Calculated properties

- orthorhombic Ga<sub>2</sub>BN<sub>3</sub> (space group Imm2, orthorhombic): LDA volume 9 Å³ per atom
- monoclinic YSc<sub>5</sub>S<sub>6</sub>(010) (space group C2/m, monoclinic), 5.5 Å thick: PET-MAD-S 1.6 (machine-learned potential) surface energy 1.2 J/m²
- orthorhombic Sc<sub>2</sub>RhGa<sub>8</sub> (space group Cmmm, orthorhombic), Y at the Sc position (Y<sub>Sc</sub>), 1 in every 6 substituted: PBEsol density of states within about 0.4 eV of the Fermi level 0.327 states/eV per atom
- hexagonal trititanium aluminide (space group P6<sub>3</sub>/mmc, hexagonal): rev-vdW-DF2 computed gap between filled and empty levels 0.000 eV
- alpha-quartz germanium(IV) oxide, Zn at the Ge position (Zn<sub>Ge</sub>), 1 in every 9 substituted: DD-r2SCANH computed widest gap near the Fermi level 2.898 eV, computed gap between filled and empty levels 2.842 eV, net spin moment of the cell 2 μB, largest spin moment on one atom 0.760 μB [experiment: undoped GeO2 (hexagonal, quartz type, P3121): band gap = 6.6 eV]
- tetragonal NbNi(110) (space group P4/mmm, tetragonal), 9.6 Å thick: r2SCAN computed band gap 0.0 eV
- ScAgAl (space group P-62c): r2SCAN+D3(BJ)-ATM density of states within about 0.4 eV of the Fermi level 0.442 states/eV per atom
- tetragonal NaPoSe<sub>2</sub>(101) (space group I4<sub>1</sub>/amd, tetragonal), 5.3 Å thick: PBEsol work function 4.3 eV
- cubic MgScPtAu(110) (space group F-43m, cubic), 11.5 Å thick: r2SCAN surface energy 1.2 J/m²
- BaCuCrTe3 (space group P21/m), (010) surface, 10.5 Å film: MS1 largest spin moment on one atom 3.314 μB
- Mg6MnGa2, (10-10) film, about 14 Å thick (on the ordered crystal's own axes): HSE06 (remark: not the ground state) computed band gap 0.0 eV
- hexagonal Mg<sub>6</sub>ZnIn<sub>2</sub> (space group P-62m, hexagonal): HSE06 volume 22 Å³ per atom
- monoclinic MoNiB<sub>2</sub> (space group P2<sub>1</sub>/m, monoclinic): HSE06 density of states within about 0.4 eV of the Fermi level 0.205 states/eV per atom
- monoclinic Y<sub>5</sub>TeSe<sub>5</sub> (space group C2/m, monoclinic): PBEsol lowest optical phonon at the zone centre (negative if imaginary) 58.21 cm⁻¹
- monoclinic ZrTeSe<sub>4</sub> (space group P2/m, monoclinic): r2SCAN+D3(BJ) volume 27 Å³ per atom
- rhombohedral MgS<sub>2</sub>C<sub>2</sub>O<sub>6</sub>F<sub>6</sub> (space group R-3, rhombohedral), two-dimensional crystal, 2 monolayers: vdW-DF2 mean electron effective mass 0.71 electron masses
- tetragonal MnRh<sub>2</sub>In (space group P4/mmm, tetragonal), Sn at the In position (Sn<sub>In</sub>), -1% biaxial strain in the (001) plane, 1/8 doping: r2SCAN density of states within about 0.4 eV of the Fermi level 0.412 states/eV per atom, spin polarisation near the Fermi level 50.56 %, net spin moment of the cell 37.33 μB, largest spin moment on one atom 4.019 μB
- Nd2Pt2O7 (space group Fd-3m), neutral O vacancy (next to 4 Nd), 44-atom cell: PBEsol computed gap between filled and empty levels 0.000 eV
- ζ-Cu<sub>10</sub>Sn<sub>3</sub> (space group P6<sub>3</sub>/m, hexagonal), Ni at the Cu position (Ni<sub>Cu</sub>) (site 1 of 4), 1 in every 20 substituted: r2SCAN (remark: doubtful) substitution energy 0.0 eV
- tetragonal Mg<sub>2</sub>ZrRh(100) (space group I4/mmm, tetragonal), 8.6 Å thick: HISS (remark: doubtful: it includes the strain energy of another functional's geometry) surface energy 1.3 J/m²
- rhombohedral LuBiO<sub>3</sub>(11-20) (space group R3c, rhombohedral), 8.8 Å thick: PBEsol electron affinity 3.3 eV
- Heusler NbCo2Al (space group Fm-3m), Cu substituting for Co, 6.25% Cu: GAM density of states within about 0.4 eV of the Fermi level 0.472 states/eV per atom, spin polarisation near the Fermi level 16.70 %, net spin moment of the cell 14.31 μB, largest spin moment on one atom 1.204 μB
- D019 TiCo3 (space group P63/mmc), (0001) surface, 8.2 Å film: r2SCAN (remark: doubtful) density of states within about 0.2 eV of the Fermi level 0.891 states/eV per atom, spin polarisation near the Fermi level -70.20 %, largest spin moment on one atom 1.658 μB
- tetragonal ordered LaCr<sub>2</sub>Si<sub>1.5</sub>Ge<sub>0.5</sub>C (space group I4mm, tetragonal): PBEsol density of states within about 0.4 eV of the Fermi level 0.728 states/eV per atom, spin polarisation near the Fermi level 4.56 %, shear modulus (Hill average) 121.5 GPa, Young's modulus (Hill average) 290.8 GPa, highest zone-centre vibration of the computed cell 661.7 cm⁻¹, largest spin moment on one atom 0.256 μB